orthorhombic AlBP₂ (Pmn2₁, #31), uniaxial [001] strain of +1.6% / DFT-HSE06 / calculated VBM–CBM gap 1.33 eV
TiPtZn (P4mm) / DFT-PBEsol (remark: without LO-TO splitting) / maximum zone-center phonon frequency (no LO-TO splitting) 286 cm^-1
Mn4Al3Si (P4/mmm), +2.25% biaxial strain in the (001) plane / DFT-PBEsol / cell parameter a 2.902 Å / c-axis length 11.47 Å / crystallographic density Dx 5.651 g/cm3 / mean NN distance 2.486 Å / min. Si–1NN distance 2.402 Å / distance from Si to its farthest first-shell neighbor 2.402 Å
cubic Sc₃FeO (Pm3̄m, #221), (111) plane strained biaxially by -0.5% / PET-OMat-S (machine-learned potential) (remark: without LO-TO splitting) / maximum zone-center phonon frequency (no LO-TO splitting) 447 cm^-1